First-principles data

In experiments on Cr2O3 (R-3c), the ordered moment is 2.8 μB (for Cr, 4.2 K). With r2SCAN+U, we obtain for corundum-type chromia a maximum local moment m_max of 2.40 μB, a μ_0M_s of 0.00 T and an energy of the lowest non-ferromagnetic order relative to the ferromagnetic state of -46 meV per magnetic atom.
With r2SCAN, we obtain for Eu2Os3B5 (C2) a maximum local moment m_max of 6.61 μB, a μ_0M_s of 0.00 T, an abs((N_↑ − N_↓)/(N_↑ + N_↓)) at EF of 0.0 % and an energy of the lowest non-ferromagnetic order relative to the ferromagnetic state of -5 meV per magnetic atom.